a Ga3 La1 Zn1(001) slab (space group P2₁/m) (22.8 Å thick) was studied in HSE06, where its work function equals 4.4 eV.
Within r²SCAN, a (100) surface slab of Ge1 La1 Mg2 Sn1 (ca. 9 Å thick, outermost magnesium exchanged for cadmium) is found to have a work function of 3.3 eV.
Within r²SCAN, an Au2 Cu2 Sb1 Sn1(100) slab (space group I4mm) (6.2 Å thick) is found to have a work function of 4.6 eV.
The (001) surface plane of SrNiO₃ (strontium nickelate) (space group Pnma) (8.0 Å thick) was studied in r²SCAN, where its work function equals 6.2 eV.
a C1 Hf2 Rh6(111) slab (space group Fm3̄m) (18.3 Å thick) was studied in vdW-DF3-opt1, where its work function equals 5.3 eV.
A two-dimensional structure of Nb2 Ni1 S4 Se2 (space group C2/m) (1 ML) was studied in HSE06+D3(BJ) (remark: doubtful), where its work function equals 5.6 eV.
an As1 Mg1 Ru1(101̄0) slab (space group P6̄2m) (5.8 Å thick) was studied in PBEsol, where its work function equals 4.2 eV.
Within MS-PBEl, a Mg1 Rh2 W1(110) slab (space group P4/mmm) (10.1 Å thick) is found to have a work function of 4.4 eV.
The (010) surface of TiTaW2 (space group Imm2) (9.0 Å film) was studied in vdW-DF2, where its work function equals 4.9 eV.
an Au3 Ba1 Si1(112̄0) slab (space group R3m) (6.8 Å thick) was studied in HSE06 (remark: doubtful: the cells may differ in a second way, such as a distortion that only some of them made, so their differences needn't come from the stated change), where its work function equals 3.7 eV.
Within PBEsol, the (110) surface of Mg3IrCu (space group Cmcm) (8.6 Å film) is found to have a work function of 3.5 eV.
The (001) surface of MgZrCo (space group Cmcm) (11.9 Å film) was studied in rVV10, where its work function equals 3.9 eV.